1. cubic C7 Ge1 (space group P-43m, no. 215): DFT-LDA (remark: doubtful: it includes the strain energy of another functional's geometry) ΔH$_{mix}$ from the Fd-3m end members Ge and C 720.8 meV/atom